According to PBEsol, monoclinic InGa2AsSb2 (010) in Cm, no. 8 (4.3 Å film) has an ionization energy of 4.9 eV. At the PBEsol level, a Si_{Ga} center (5-fold site) in tetragonal TbGa6 in P4/nbm, no. 125 (1 in 24) shows a substitution energy of 0.2 eV. At the PBEsol level, a neutral F vacancy in Rb2CdNiF6 in Fm-3m (30-atom cell) (remark: not the ground state; doubtful) shows a calculated maximum bandgap in the neighbourhood of the Fermi energy of 0.408 eV. According to r2SCAN, orthorhombic NbPtAu in Cmcm, no. 63 has a formation energy per atom of -0.5 eV/atom. According to r2SCAN, a sheet of CdSnSCl2 in Cmcm (1 layer) has an electron effective mass m* of 0.61 m0. According to HSE06, Al substituting for Co (site 1 of 3) in RhCo7 in P-6m2 (1 in 21) (remark: doubtful) has a substitution energy of -1.3 eV. At the HSE03 level, monoclinic Zr8N2O3 (110) in C2/m, no. 12 (5.5 Å film) shows a calculated E_gap of 0.0 eV. According to PBEsol, a neutral Fe vacancy in FeMn2S4 in Cm (28-atom cell) (remark: doubtful) has an avg. 1NN radial relaxation around the defect (+ outward, − inward) of 0.118 Å and a maximum host-atom displacement of 0.219 Å. According to r2SCAN, MgZnO2 in Pmc21 has a lattice parameter a of 3.263 Å, a b lattice parameter of 5.615 Å, a lattice constant c of 5.161 Å, a theoretical density of 4.274 g/cc, a mean NN distance of 1.964 Å and a separation of the closest pair of atoms of 1.957 Å. At the PBEsol+DMFT level, cubic MgTiZn2 (110) in Fm-3m, no. 225 (4.5 Å film) shows a largest persistent d-electron local moment in the paramagnet of 0.770 μB, a largest instantaneous d-shell moment m_inst of 1.979 μB and a mass enhancement m*/m of 1.438. At the r2SCAN level, a Si_{Al} center (site 1 of 4) in trigonal SrLa3Al8 in P3m1, no. 156 (1 in 24) shows a substitution energy of 0.0 eV. At the r2SCAN level, a neutral V_{Nb} center in tetragonal La2Nb2O5S2 in I4/mmm, no. 139 (33-atom cell, from the pure elements) shows a ΔEf of 0.8 eV. At the r2SCAN level, a (100) slab of Ru4Ni3 (about 8 Å thick ({221} on the underlying cubic axes), with Ir for the outermost Ru) shows a D(E) averaged from about 0.2 eV below to about 0.2 eV above EF of 1.331 states/eV per atom. According to r2SCAN+D3(BJ), a S_{O} center (1-fold site) in orthorhombic Bi2TiO5 in Cmc21, no. 36 (1 in 20) (remark: doubtful: it includes the strain energy of another functional's geometry) has a substitution energy of 2.6 eV. At the PBEsol level, orthorhombic HfTi5Ga6 (001) in Immm, no. 71 (17.9 Å film) shows a work function Φ of 4.1 eV. According to r2SCAN, VCr in Fd-3m has a formation energy per atom of 0.1 eV/atom.